DFT results

the gas-phase dissociative electron attachment e⁻ + CuClBr → CuCl + Br⁻ by CCSD(T)//ωB97X-D3(BJ) (remark: not checked against measurements) -> thermochemical threshold energy at 0 K -1.26 eV
methylated a-SiO2 slab modeling SiOCH, bearing 2.8 Si-CH3 groups and 1.4 OH groups per nm², reaction O-H* + SiH3Cl → O-SiH3* + HCl, 1.45 nm² cell by optB88-vdW//r2SCAN+rVV10 (remark: r2SCAN+rVV10 missed its lab check on barriers; one patch of a glass that a learned potential made; the slab may have a lower form) -> activation barrier (from the adsorbed state) 1.12 eV, transition-state energy (relative to the separated reactants) 0.54 eV
MoN (#62), migration of the Cu interstitial, axes b < c < a by HSE06 on r2SCAN geometries (remark: not checked against measurements; the perfect host can distort, which makes this less sure; a hybrid on so coarse a k-mesh is unreliable in a metal) -> migration barrier (along [010]) 2.11 eV
gas-phase ion-pair formation e⁻ + Ru(CO)4(NMe3) → Ru(CO)3(NMe3)⁻ + CO⁺ + e⁻ by PBE0-D3(BJ)//ωB97X-D3(BJ) (remark: not checked against measurements) -> thermochemical threshold energy at 0 K 14.52 eV
surface reaction SiH2F_ads → SiHF_ads + H_ads on single-crystal Ir(211) by rev-vdW-DF2 (remark: this method missed its lab check; a pose with a barely broken bond is lower; the saddle is mainly another motion than the bond's breaking) -> activation barrier from the adsorbed reactant 0.12 eV
AlN (#186), primary knock-on nitrogen atom, wurtzite structure, bonded to 4 Al, 192-atom cell at 0 K, kicked along [0.19 0.81 -1 0.17], 14° from pointing at a bonded neighbour, on a line that passes 0.4 Å from the Al atom 1.8 Å ahead, one trajectory after a recoil of 61.6 eV by PBEsol on r2SCAN geometries (remark: not checked against measurements) -> energy stored in the relaxed damage 8.83 eV
InGaZnO4 with an amorphous structure, O atom (bonded to 1 In and 2 Ga; 3.32 Å from the defect) at an O vacancy (charge +2; the missing O was bonded to 2 In and 1 Zn; nearest metals In at 1.9 Å, In at 2.3 Å, Zn at 2.4 Å, Ga at 3.4 Å and Ga at 3.5 Å) by HSE06 on r2SCAN geometries (remark: such values missed their lab check; a learned potential made the glass; includes a lasting rearrangement of the glass) -> quadrupole coupling C_Q of ¹⁷O 5.59 MHz
polar orthorhombic (Pca21) HfO2 with Al on 6.25% of the cation sites and compensating vacancies on 1.56% of the O sites, (001) film at -3% biaxial strain, one quasi-random Hf30Al2O63 cell by r2SCAN+rVV10 -> mean Born effective charge of Al 3.37 e, mean Born effective charge of Hf 5.16 e, mean Born effective charge of O -2.56 e